First-principles data

1. Cd2ZnS2Se (Imm2), -3.6% uniaxial strain along [010]: PBEsol V/N 23.6 Å³ per atom
2. rock salt tin monophosphide (Fm-3m), -4.5% strain applied along the [001] axis: PBEsol V/N 20.3 Å³ per atom
3. TaSi3C4 (Pm): PBEsol V/N 15.6 Å³ per atom
4. Ca5OSe4 (I4/mmm), P = 2 GPa: PBEsol V/N 22.5 Å³ per atom